Simulation summary

an added Na atom in a-Si:H (H content 10 at.%) (charge state +1, ground-state site in each structural model, averaged over models) was studied in r2SCAN (remark: this method missed its lab check; a learned potential made the glass), where its nearest-neighbour distance from Na equals 2.28 Å.
Within r2SCAN-D4/SMD//B3LYP-D4 with 12 explicit outer waters, the reaction [Au(H₂O)₄]³⁺ + C₂H₈N₂ ⇌ [Au(C₂H₈N₂)(H₂O)₂]³⁺ + 2 H₂O in aqueous solution (ligand, in any protonation state: ethylenediamine) (remark: the same calculation in ωB97M-V/SMD missed its lab check; the method's mean absolute error on like measurements is 1.9 log units; a structure keeps a stray imaginary mode) is found to have a log10 K_assoc at T = 25 °C of 28.1.